Calculated properties

PbMgAcI (R-3m, #166)
functional: r²SCAN+rVV10
m_n* parallel to the (001) plane: 0.46 m_e
conduction-band effective mass along c: 0.54 m_e